Simulation summary

Formula; Symmetry; Case; Method; Remark; Result
HgZn2S3; P63mc; -; DFT-PBEsol; -; cell volume per atom 21 A^3/atom
LiZrIrSn; F-43m; -; r²SCAN+D3(BJ); -; ΔEf -0.9 eV per atom
Ag2GeTe3; Cmc21; -; r²SCANh; -; calculated lowest direct band-gap energy E_dir 0.742 eV
LaO2; C2/m; -; DFT (r2SCAN); -; incompressibility 130 GPa
Y4N3; I4/mmm; -; WC; -; DOS near EF (about ±0.2 eV) 0.354 states/eV per atom
CdCo2P2; I4/mmm; -0.75% biaxial strain in the (100) plane; MACE-MPA-0 (machine-learned potential); without LO-TO splitting; highest Γ-point phonon frequency 410 cm^-1
Ga3AlN2As2; Cmm2; -; hybrid DFT (HSE06); -; calculated electronic band gap 0.0 eV
GaAlB2N4; Pm; -3% biaxial strain in the (010) plane; DFT-PBEsol; -; "elastic strain energy 32.33 meV per atom; mean in-plane stress (negative in compression) -21.50 GPa"
CuScS2; I-42d; -; r²SCAN+D3(BJ)-ATM; -; "average ε∞ 7.553; directionally averaged long-wavelength refractive index 2.748"
Rb2ZnCl4; I4/mmm; -; PBEsol+D3(BJ); without LO-TO splitting; highest Γ-point phonon frequency 249 cm^-1
BaCaMg; I4mm; +2% biaxial strain in the (110) plane, other dimensions held; MS1; -; calculated electronic band gap 0.0 eV
BeHgSn2As4; I-4; -; DFT (r2SCAN); -; "volumetric mass density 6.160 g/cm^3; mean nearest-neighbor separation 2.420 Å; a 5.846 Å; c-axis lattice parameter 11.78 Å; ⟨dNN⟩ (Hg site, 4-fold coordination) 2.626 Å"